With ωB97M-V/C-PCM//B3LYP-D4, we obtain for the aqueous cleavage of the Si-N bond of Si(NH2)3-N(CH3)2 (a cluster model of SiCN) by HF2⁻ (3 further explicit waters, etchant at 1 mol/L, associative path) (remark: this method missed its lab check; the change with temperature is unreliable; ωB97M-V's Si-N barriers are far below those from measured etch rates) a per-bond log10 TST rate (rate in s⁻¹) for 1 M etchant at T = 80 °C of 5.1.
Calculations on the breaking of the Si–N linkage by the OH⁻ ion in water for hydrogen-rich nitride or polysilazane modeled as the SiH3-NHSiH3 cluster (3 further explicit waters, etchant at 1 mol/L, associative path) with LC-ωPBE-D3(BJ)/SMD//B3LYP-D4 (remark: this method missed its lab check; the change with temperature is unreliable; ωB97M-V's Si-N barriers are far below those from measured etch rates) yield a per-bond log10 TST rate (rate in s⁻¹) for 1 M etchant at T = 80 °C of 4.2.
Calculations on the breaking of the Si-O bond in a cluster model of SiO2, SiF3-OSiH3, on reaction with H2PO4⁻ in the aqueous phase (3 further explicit waters, etchant at 1 mol/L, associative path) with ωB97M-V/C-PCM//B3LYP-D4 (remark: this method missed its lab check; the change with temperature is unreliable) yield a per-bond log10 TST rate (rate in s⁻¹) for 1 M etchant at T = 80 °C of 7.4 and a per-bond log10 TST rate (rate in s⁻¹) for 1 M etchant at T = 160 °C of 6.8.
Calculations on the reaction in water in which HO2⁻ oxidizes the Ge–Si bond of Ge(OSiH3)2(SiH3)-SiH3 (a molecular model of SiGe underneath its native oxide) (3 further explicit waters, etchant at 1 mol/L, multistep oxidation) with r2SCAN-D4/SMD//B3LYP-D4 (remark: this method missed its lab check; the change with temperature is unreliable; ωB97M-V's barriers for Ge and SiGe are far above those from measured etch rates) yield a per-bond log10 TST rate (rate in s⁻¹) for 1 M etchant at T = 80 °C of 8.5.
Calculations on the aqueous cleavage of the Hf-N bond of Hf(OH)3-NHHf(OH)3 (a cluster model of the oxidised surface of a nitride of Hf) by HF with H3O⁺ (3 further explicit waters, etchant at 1 mol/L, its parts already together, a path on which the metal first binds the new group) with r2SCAN-D4/SMD//B3LYP-D4 (remark: this method missed its lab check; the change with temperature is unreliable; rough, as its top isn't a saddle; the metal has fewer neighbors than in many solids, so may react far more easily than its film; the metal may hold too few waters; ωB97M-V's barriers on metals are below measured ones; forms with a further bridge, which can be much lower, were left out) yield a log10 of the pseudo-first-order Eyring rate constant per bond in s⁻¹ at 80 °C and 1 mol/L preassociated etchant of 3.7.
Calculations on the reaction in water in which peracetic acid oxidizes the Si–Si bond of Si(SiH3)(OH)2–SiH3 (a molecular model of silicon) (3 further explicit waters, etchant at 1 mol/L, multistep oxidation) with ωB97M-V/C-PCM//B3LYP-D4 (remark: this method missed its lab check; the change with temperature is unreliable) yield a per-bond log10 TST rate (rate in s⁻¹) for 1 M etchant at T = 80 °C of -1.5.
With ωB97M-V/C-PCM//B3LYP-D4, we obtain for the aqueous cleavage of the Si-O bond of Si(OH)3-OSiF3 (a cluster model of SiO2) by F⁻ (3 further explicit waters, etchant at 1 mol/L, associative path) (remark: this method missed its lab check; the change with temperature is unreliable) a per-bond log10 TST rate (rate in s⁻¹) for 1 M etchant at T = 80 °C of 8.1.
Calculations on the aqueous cleavage of the Si-C bond of Si(OH)3-CH2Cl (a cluster model of a low-k film, as made or after a plasma) by F⁻ (3 further explicit waters, etchant at 1 mol/L, associative path) with r2SCAN-D4/SMD//B3LYP-D4 (remark: this method missed its lab check; the change with temperature is unreliable) yield a per-bond log10 TST rate (rate in s⁻¹) for 1 M etchant at T = 80 °C of -6.0.
Calculations on the aqueous HF etch reaction that breaks the Al-O bond of [Al(OH)3-OSi(OH)3]⁻ (Al-silicate model cluster) (3 further explicit waters, etchant at 1 mol/L, a path on which the metal first binds the new group) with r2SCAN-D4/SMD//B3LYP-D4 (remark: this method missed its lab check; the change with temperature is unreliable; the metal has fewer neighbors than in many solids, so may react far more easily than its film; the metal may hold too few waters; ωB97M-V's barriers on metals are below measured ones; forms with a further bridge, which can be much lower, were left out) yield a per-bond log10 TST rate (rate in s⁻¹) for 1 M etchant at T = 80 °C of 4.4.
With r2SCAN-D4/SMD//B3LYP-D4, we obtain for the aqueous cleavage of the Si-As bond of SiH2(OH)-AsH2 (a cluster model of arsenic-doped silicon) by HF (3 further explicit waters, etchant at 1 mol/L, associative path) (remark: this method missed its lab check; the change with temperature is unreliable) a per-bond log10 TST rate (rate in s⁻¹) for 1 M etchant at T = 80 °C of 4.2.
Calculations on the aqueous-phase Si–O bond-breaking reaction between NH3 and Si(OH)3-OH (3 further explicit waters, etchant at 1 mol/L, associative path) with LC-ωPBE-D3(BJ)/SMD//B3LYP-D4 (remark: this method missed its lab check; the change with temperature is unreliable) yield a per-bond log10 TST rate (rate in s⁻¹) for 1 M etchant at T = 80 °C of -5.0.
With LC-ωPBE-D3(BJ)/SMD//B3LYP-D4, we obtain for the aqueous cleavage of the Ge-Si bond of Ge(SiH3)(OH)2-SiH3 (a cluster model of SiGe) by F⁻ (6 further explicit waters, etchant at 1 mol/L, direct path with no adduct) (remark: this method missed its lab check; the change with temperature is unreliable; ωB97M-V's barriers for Ge and SiGe are far above those from measured etch rates) a per-bond log10 TST rate (rate in s⁻¹) for 1 M etchant at T = 80 °C of -9.1.
Calculations on the aqueous cleavage of the Si-O bond of Si(CH=CH2)(OH)2-OSiH3 (a cluster model of a low-k film or a silane's monolayer) by water (3 further explicit waters, in pure water, associative path) with r2SCAN-D4/SMD//B3LYP-D4 (remark: this method missed its lab check; the change with temperature is unreliable) yield a log10 of the per-bond transition state theory rate in s⁻¹ at 80 °C in pure H2O of -1.3 and a log10 of the per-bond transition state theory rate in s⁻¹ at 160 °C in pure H2O of -0.5.
Calculations on the aqueous cleavage of the Sn-O bond of Sn(OH)3-OZn(OH)(H2O)2 (a cluster model of an oxide of In, Ga, Zn or Sn, such as IGZO or ITO) by water (3 further explicit waters, in pure water, hydrolysis) with ωB97M-V/C-PCM//B3LYP-D4 (remark: this method missed its lab check; the change with temperature is unreliable; the metal has fewer neighbors than in many solids, so may react far more easily than its film; the metal may hold too few waters; ωB97M-V's barriers on metals are below measured ones; forms with a further bridge, which can be much lower, were left out) yield a log10 of the per-bond transition state theory rate in s⁻¹ at 80 °C in pure H2O of 4.8 and a log10 of the per-bond transition state theory rate in s⁻¹ at 160 °C in pure H2O of 6.1.
Calculations on the breaking of the Si-O bond in a cluster model of SiO2, Si(OH)F2-OSi(OH)3, on reaction with HF2⁻ in the aqueous phase (3 further explicit waters, etchant at 1 mol/L, associative path) with ωB97M-V/C-PCM//B3LYP-D4 (remark: this method missed its lab check; the change with temperature is unreliable) yield a per-bond log10 TST rate (rate in s⁻¹) for 1 M etchant at T = 80 °C of 6.1.
Calculations on Si-C bond breaking in the Si(OH)2F-CH2SiH3 model cluster for SiC or SiCO (etch species: HF2⁻, solvent: water) (3 further explicit waters, etchant at 1 mol/L, associative path) with ωB97M-V/C-PCM//B3LYP-D4 (remark: this method missed its lab check; the change with temperature is unreliable) yield a per-bond log10 TST rate (rate in s⁻¹) for 1 M etchant at T = 80 °C of -10.0.